First-principles data

Q: What does r2SCAN+D3(BJ) give for Bi2SSeTe (No. 6)?
A: The lattice constant a is 7.220 Å, the lattice constant b is 4.181 Å, the lattice constant c is 10.20 Å, the density is 7.241 g/cm³, the mean distance to the nearest neighbour is 2.878 Å and the β of the conventional cell is 102.0 °.

Task: estimate the rev-vdW-DF2 result for C2H6Hg (No. 14) (pressurized to 1 GPa).
Answer: electron effective mass 0.82 m_e

Q: What does PBEsol give for La2Ni2O5 (No. 15) (pressurized to 2 GPa)?
A: The magnetic moment is 0.13 μB/atom.

Q: What does r2SCAN give for BaGa2GeO6 (No. 148)?
A: The density is 5.323 g/cm³, the mean distance to the nearest neighbour is 2.002 Å, the lattice constant a is 5.059 Å, the lattice constant c is 18.80 Å and the mean distance from the Ga site to its 3 nearest neighbours is 1.947 Å.